Simulation summary

TlNiS in P21/c by HSE06 with spin-orbit coupling -> calculated band gap 0.47 eV
ZnNiF6 in R-3, (0001) surface plane, nonmagnetic calculation by r2SCAN -> surface energy 0.62 J/m²